Computed values

We ran DFT (PBEsol) on a neutral vacant Th site in ThNi2 (space group Fd-3m, #227) (supercell size: 24 atoms) and found that its DOS near EF (about ±0.4 eV) is 0.739 states/eV per atom.